First-principles data

| formula | space group | system | theory | result |
|---|---|---|---|---|
| Li2MgHfS4 | #119 | - | AMSET without the carriers' screening of phonons (r2SCAN's bands fitted to HSE06's, with spin-orbit coupling) | electron mobility at 600 K (AMSET) 13 cm²/(V s); AMSET-calculated power factor (PF) at 600 K, maximised over electron concentration 5.5 μW/(cm K²); AMSET thermopower at n = 10¹⁹ cm⁻³ and T = 600 K -343 uV/K; peak dimensionless figure of merit for electron carriers at 600 K with an assumed phonon thermal conductivity κph 0.26; AMSET electron mobility along the second-best axis at 600 K 19 cm²/(V s); polar optical phonon scattering rate of electrons in the pure crystal at 600 K 363.3 per ps |
| ScRhTe | #216 | - | AMSET without the carriers' screening of phonons (r2SCAN's bands fitted to HSE06's, with spin-orbit coupling) | electron mobility at 600 K (AMSET) 56 cm²/(V s); AMSET-calculated power factor (PF) at 600 K, maximised over electron concentration 63.9 μW/(cm K²); AMSET thermopower at n = 10¹⁹ cm⁻³ and T = 600 K -462 uV/K; peak dimensionless figure of merit for electron carriers at 600 K with an assumed phonon thermal conductivity κph 1.68; AMSET electron mobility along the second-best axis at 600 K 56 cm²/(V s); polar optical phonon scattering rate of electrons in the pure crystal at 600 K 52.0 per ps |
| Bi2OSe2 | #129 | temperature: 600, carriers: electrons, doping: 19 | AMSET, without screening, in r2SCAN with spin-orbit coupling | electron mobility at 600 K (AMSET) 78 cm²/(V s); AMSET thermopower at n = 10¹⁹ cm⁻³ and T = 600 K -272 uV/K; AMSET-calculated power factor (PF) at 600 K, maximised over electron concentration 16.3 μW/(cm K²) |
| LiCd2InTe4 | #121 | - | AMSET without the carriers' screening of phonons (r2SCAN's bands fitted to HSE06's, with spin-orbit coupling) | electron mobility at 600 K (AMSET) 108 cm²/(V s); AMSET-calculated power factor (PF) at 600 K, maximised over electron concentration 3.7 μW/(cm K²); AMSET thermopower at n = 10¹⁹ cm⁻³ and T = 600 K -170 uV/K; peak dimensionless figure of merit for electron carriers at 600 K with an assumed phonon thermal conductivity κph 0.19; AMSET electron mobility along the second-best axis at 600 K 109 cm²/(V s); polar optical phonon scattering rate of electrons in the pure crystal at 600 K 83.4 per ps |